model-3 Si dangling bond (back-bonds: 2 Si, 1 O) near SiO2 on Si(001) (0.7 Å into the Si from interface 2, total charge 0, reaction: Si-H + H′2 → Si-H′ + HH′) was studied in r²SCAN + transition-state theory with a kT/h prefactor (remark: one path at one site in one model; the same calculation in HSE06 missed its lab check), where its log10 of the ZPE-corrected forward rate constant in s⁻¹ at 125 °C equals -4.7 and its log10 of the ZPE-corrected forward rate constant in s⁻¹ at 400 °C equals 2.7.